rev-vdW-DF2 gives H₂O adsorbed on Si-terminated TaSi₂(10-12) precovered with 11.8 O per nm² (1.53 nm² cell) (remark: the surface itself rearranges; the layer rearranges into a lower form than its reference) a shortest adsorbate-to-substrate O–Si bond distance of 1.92 Å and a max. O-H bond length (adsorbate) of 1.00 Å.
a mean-field microkinetic model on optB88-vdW//rev-vdW-DF2 (worse than guessing on published processes) predicts that thermal ALD of Ti5Si3 on Si/Ti-terminated Ti5Si3(0001) from Ti(CH3)2Cp2, then Si2H6 (doses: 10 Pa for 2 s then 100 Pa for 10 s, with 5 s purges) (remark: this model missed its lab check; the model has no sink for the precursor's carbon, so any that stays limits growth; no growth of Ti5Si3, with solid TiC favoured; that may be false, as this functional puts deposition too far uphill) has a net Si growth per cycle at 100 °C of 0.00 atoms/nm² and a net Ti growth per cycle at 100 °C of 0.00 atoms/nm².
binary-encounter-Bethe (BEB) theory on G0W0 levels//ωB97X-D3(BJ) predicts that gaseous Mg(NEtMe)2 (name: bis(ethylmethylamido)magnesium) (remark: not checked against measurements) has an electron-impact ionization rate constant (Maxwellian EEDF, Te = 2 eV) of 1.4e-15 m³/s, an electron-impact ionization rate constant (Maxwellian EEDF, Te = 3 eV) of 8.1e-15 m³/s, an electron-impact ionization rate constant (Maxwellian EEDF, Te = 5 eV) of 4.3e-14 m³/s and an electron-impact ionization rate constant (Maxwellian EEDF, Te = 10 eV) of 2e-13 m³/s.
r²SCAN+rVV10 predicts that the band of the symmetric Si-C stretch of CH3 bonded to Si (mixed with the symmetric Si-O stretch of O bonded to two Si; one mode per cell) at the reacting site before the step O-SiMe3* + AlCl3 → O-AlCl2* + SiMe3Cl (earlier: SiMe3(NMe2) binds at O-H and loses NMe2 as HNMe2) on α-cristobalite SiO2(101) with 4.9 single silanols per nm² (1.6 nm² cell) (remark: less sure, as it couples to atoms that were held) has a contribution of the assigned motion to the band of 72 %.
r²SCAN predicts that K substituting for Ga in monoclinic Ga₂O₃ (on the Ga site with 6 O neighbours at a mean 2.00 Å, net spin 1 μB at charge -1 and 0 μB at charge -2) (remark: one charge is never the lowest (negative U); this method missed its lab check) has a transition level ε(−/2−) measured from the VBM of 0.87 eV and a transition level ε(−/2−) measured down from the CBM of 2.16 eV.
r²SCAN gives interfacial Mg in the Ru(0001)/N-TiN(111) coincidence interface (N-terminated TiN) (substituting for Ru 0.8 Å from the interface plane, one solute atom per 1.01 nm², matched at 16:13 surface cells, rotated by 13.9°, TiN strained by 0.3% and 0.3%) (remark: not checked against measurements; an idealized interface, with no sites tried inside the TiN) an impurity segregation energy with respect to the substitutional position in bulk Ru (negative = attractive) of -2.14 eV.
r²SCAN ΔSCF on r²SCAN+rVV10 geometries gives a Hf atom (in C8H18HfO2; bonded to 2 O, and to 3 O of the surface) of the adsorbed product of the step O-H* + O-Hf(OtBu)3* → (O)2Hf(OtBu)2* + tBuOH (earlier: Hf(OtBu)4 binds at O-H and loses OtBu as tBuOH) on hydroxylated monoclinic HfO2(-111), with 2.3 terminal OH and 2.3 bridging OH per nm² (coverage 0.76 per nm²) (remark: its lab check passed, but had no case like this; the product may have lower forms; less sure for a transition metal in a compound) a Hf 4f7/2 core-level shift with respect to the substrate line of -0.33 eV, an initial-state contribution to the Hf 4f7/2 core-level shift relative to the substrate peak of -0.54 eV and a Hf 4f7/2 final-state shift vs. the substrate line of 0.21 eV.
r²SCAN ΔSCF predicts that interstitial Y in Si (charge +3, atom: Y with 10 Si at 2.60 to 2.86 Å, part of the defect) (remark: such values missed their lab check, which had only other elements; one k-point can split like atoms by about 0.3 eV; less sure, as charge may have moved towards the hole) has an Y 3d binding energy minus that of yttrium substituting for silicon in charge state -1 of 0.31 eV and a final-state screening term in ΔEB(Y 3d) relative to Y_Si(q = -1) of -0.12 eV.
r²SCAN+rVV10 gives a shorted capacitor of wurtzite Al0.67Sc0.33N (0001) between Pt(111) electrodes (8 cation planes thick, ordered alloy with zigzag chains of the rarer cation, fcc Pt strained to fit the film, abrupt single-domain model, with Ga in place of all the outermost cations at its top interface, polarized away from the top interface) (remark: not checked against measurements) an out-of-plane E-field in the film (negative if depolarizing) of 3.4 MV/cm.
CCSD(T)//ωB97X-D3(BJ) gives the gas-phase protolysis Al(CH₃CH(CH₃)O)(CH₃)₂ + CH₃OH → Al(CH₃O)(CH₃)₂ + CH₃CH(CH₃)OH an enthalpy of reaction at 298 K of 1.6 kJ/mol.
PBEsol gives the band of the skeletal bend at CH bonded to two C and two Ta (mixed with the skeletal bend at Ta bonded to two C and 10 Ta; the higher in wavenumber of 2 such; one mode per cell) at the reacting site after the step RuCp2 → Ru(C5H5)* + C5H5* on pristine Ta(110) (1.2 nm² cell) (remark: such values missed their lab check in r2SCAN+rVV10; the product may have lower forms) a harmonic vibrational wavenumber ν̃ of 662 1/cm.
HSE06 gives C substituting for O next to F substituting for O in bixbyite In₂O₃ (space group Ia-3, no. 206) (charge 0, spin 1/2, about C1 symmetry, nucleus: C with 4 In at 2.11 to 2.33 Å, part of the defect and with the most spin) (remark: this charge is never the stable one) a smallest-magnitude principal value of the ¹³C hyperfine tensor of -13.7 MHz, a ¹³C hyperfine tensor eigenvalue with the second-largest absolute value of -14.7 MHz, a principal ¹³C hyperfine coupling constant of largest magnitude of 152 MHz and a core polarisation term of the ¹³C isotropic HFCC of -65.5 MHz.
RPBE on r²SCAN geometries gives dissolved Zn in MoN (space group Pnma) (rich limits set by the pure elements or spontaneous vacancies, ignoring other compounds) (remark: not checked against measurements; the perfect host can distort, which makes this less sure; this route is in doubt) an equilibrium interstitial diffusion activation energy Q in the Mo-rich limit, measured from its lowest-energy site of 7.36 eV and an equilibrium interstitial diffusion activation energy Q in the N-rich limit, measured from its lowest-energy site of 7.80 eV.
LAK ΔSCF on r²SCAN geometries gives an In atom (neighbours O at 2.06, 2.08, 2.10 and 2.10 Å; nearest metal Ga at 3.19 Å; 3.4 Å from the defect) at interstitial H (charge +1; as a hydroxyl; nearest metals Ga at 2.4 Å, Zn at 2.6 Å, Ga at 2.7 Å, Ga at 3.3 Å and In at 3.4 Å) in amorphous In-Ga-Zn oxide (In:Ga:Zn = 1:2:1) (remark: not checked against measurements; a learned potential made the glass; without the cell's charged background, about 0.2 eV higher per unit of positive charge) an In 3d binding energy relative to the average for indium in the defect-free film of 0.99 eV.
HSE06-D3(BJ) on r²SCAN+rVV10 geometries predicts that one N2 molecule on free-standing monolayer h-BN with a four-atom hole (one N and its three neighbours) whose 6 rim atoms each carry one H (in its physisorption well) has a calculated electronic bandgap at the Gamma point (periodic sheet, 74 atoms) of 5.06 eV.
LAK on r²SCAN geometries gives an O atom (bonded to 1 In and 3 Zn; 2.61 Å from the defect) at interstitial H (charge +1; as a hydroxyl; nearest metals Zn at 2.4 Å, Zn at 2.5 Å, In at 2.7 Å, In at 2.7 Å and Zn at 3.0 Å) in indium zinc oxide (amorphous, 1 In per 2 Zn) (remark: such values missed their lab check; a learned potential made the glass) an oxygen-17 quadrupolar coupling C_Q of 3.19 MHz.
PBEsol ΔSCF on HSE06 geometries predicts that an N atom (bonded to 3 Si at 1.74 to 1.79 Å; 2.7 Å from the defect's centre; 0.4 Å into the Si from the interface) at an N vacancy with added 2 F (charge 0; spin moment 1 μB; at the interface) in a stack of Si3N4 on Si(001) (remark: atoms' shifts narrowly missed their lab check; one small model of the interface) has an initial-state contribution to the N 1s core-level shift relative to the same atom without the defect of -0.07 eV and a final-state term of ΔEB(N 1s) relative to the same atom in the defect-free model of 0.07 eV.
r²SCAN predicts that an In atom (bonded to 6 O; 3.52 Å from the defect) at an O vacancy with one H 2.5 Å away (charge -1; as H on metal; the missing O was bonded to 3 In; the metals nearest to the vacant site are In at 1.6 Å, In at 1.9 Å, In at 2.2 Å, Ga at 3.2 Å and In at 3.5 Å) in indium gallium oxide (amorphous, 1 In per 1 Ga) (remark: not checked against measurements; a learned potential made the glass; metals trap two of the electrons, and in HSE06 such forms are almost never as stable as charge +1; without the cell's charged background, about 0.2 eV higher per unit of positive charge; with the core hole its sign may differ) has an In 1s BE shift (initial state only) vs. mean In BE of the defect-free film of -0.55 eV and an initial-state chemical shift of the In 1s XPS binding energy from the same atom's defect-free value of -0.18 eV.
harmonic transition-state theory on RPBE//rev-vdW-DF2 predicts that the reaction Co(acac)2* → Co(acac)* + acac* on Si-terminated CoSi2(111) precovered with 4.7 I per nm² (1.49 nm² cell, acac: acetylacetonate) (remark: getting through the layer probably has a higher barrier; may be too fast, as any rise to the separated fragments isn't counted; the reactant is unbound in this method, so this means little) has a log10(kf/s⁻¹) at 200 °C of -2.3, a log10(kf/s⁻¹) at 300 °C of 0.2 and a log10(kf/s⁻¹) at 400 °C of 2.0.
r²SCAN + T-matrix predicts that interstitial N in magnesium oxide (MgO) (charge -1) (remark: not checked against measurements; the defect's scattering is probably a little low; a charged defect's resonance can depend on the cell's size; rough, as an atom is too loosely held to be harmonic) has a frequency of the lowest phonon-scattering resonance, sharp or broad, determined from scattering phase shifts of 2.8 THz.
HISS predicts that a regular Si-Si bond with 2 added H atoms near the SiO₂/Si₀.₇₅Ge₀.₂₅(001) interface, Si₀.₇₅Ge₀.₂₅ strained to Si (1.6 Å into the Si0.75Ge0.25 from interface 1) (remark: one site in one model; one charge is only metastable; the defect moves or rebonds away from this site; its depth differs with its charge; the same calculation in HSE06 missed its lab check) has a +2/+1 CTL relative to the Si₀.₇₅Ge₀.₂₅ VBM of -0.76 eV.
RPBE//rev-vdW-DF2 gives the reaction SiBr2N(CH3)2* → SiBrN(CH3)2* + Br* on Sc/Si-terminated ScSi(010) (axes c < a < b) (remark: a reactant or product has no intact minimum; further bonds break past the saddle) an activation energy (Ea) relative to the adsorbed reactant state of 0.15 eV.
RPBE//rev-vdW-DF2 gives CHCHCHCHCCHCH* + O* → CHCHCCHCHCHC* + OH* on Rh(100) an activation energy relative to the separately adsorbed reactants of 0.84 eV.
PBE0-D3(BJ) on r²SCAN+rVV10 geometries predicts that the reaction Si-N + H2 → Si-H + H-N of one molecule with one Si-N bond in amorphous Hf2Si2O5N2 (at one 1.74 Å bond picked as typical, with the attacked Si bonded to 1 O and 3 N, and the leaving N to 2 Si and 1 Hf at angles of 91° and 138° to the bond) (remark: not checked against measurements; a learned potential made the glass; the search is unsure in glasses with a metal) has a pre-reactive complex energy relative to the separated reactants (free molecule and empty glass) of -0.25 eV.